DFT results

With GGA-PBEsol, we obtain for CoNiSi$_2$(001) surface [P2$_1$] (thickness t = 13.3 Å) a surface energy of 1.53 J/m².
Calculations on a two-dimensional structure of Sb2SSeTe [R3m] (1 layer) with PBE+D3(BJ) yield an electron effective mass of 0.11 electron masses.
Calculations on L11 PtCu [R$\bar{3}$m] with LDA yield a density of states within about 0.2 eV of the Fermi level of 0.430 states/eV per atom and a mean Fermi velocity of 7.422 10⁵ m/s.
With GGA-PBE, we obtain for Pb$_5$S$_2$Se$_3$ [C2/m] (remark: without LO-TO splitting) a highest zone-center phonon of 190 cm⁻¹.